r2SCAN predicts that Ra2MgNpO6 [Fm-3m] has a formation energy from the elements of -3.15 eV/atom.
r2SCAN predicts that Pt8Pd2V [C2/m] has a ρλ product along the least favorable axis of 14.0 ×10⁻¹⁶ Ω m² and a transport spin polarization of 3 %.
r2SCAN+rVV10 gives C19H15BrN2O [P-1] an effective mass of electrons of 4.60 m0.
r2SCAN+rVV10 gives CdAg2GeTe4 [I-42m] a bulk modulus B of 46 GPa.
r2SCAN gives Ti5Si3 [I4/mcm] (remark: metallic, and in good metals electrons carry most of the heat) a bulk/shear modulus ratio of 1.53, a longitudinal wave velocity of 7.78 km s⁻¹, a speed of sound (transverse waves) of 4.59 km s⁻¹, an average sound speed v_avg of 5.09 km s⁻¹, a Debye temperature (ΘD) of 609 K and a lower limit of lattice thermal conductivity of 1.5 W/(m K). Experimentally, Ti5Si3 (P63/mcm) has a Debye temperature of 506 K.
r2SCAN shifted to the HSE06 gap predicts that Er3B5O12 [Pmna] has a long-wavelength limit of the optical refractive index n∞ of 1.79, an ε∞ of 3.22, a real part of the complex refractive index at 589 nm of 1.81, a long-wavelength Δn of 0.036, an optical anisotropy Δn (589 nm) of 0.037 and an Abbe coefficient of 80.
r2SCAN+rVV10 predicts that La6PSe2S3 [C2/m] has an average Bader volume of La of 22.8 Å³, an average Bader volume of P of 31.8 Å³, an average Bader volume of Se of 32.3 Å³ and an average Bader volume of S of 28.5 Å³.
r2SCAN shifted to the HSE06 gap predicts that LiSeH [Ama2] has a direct absorption onset at α = 1 μm⁻¹ of 3.95 eV, a calculated absorption onset energy minus bandgap of 0.18 eV, a direct absorption onset at α = 10 μm⁻¹ of 5.93 eV, a direct absorption coefficient at 589 nm of 0.00 per μm and a theoretical maximum power conversion efficiency of a 0.5 μm thick solar cell from direct absorption of 0.2 %.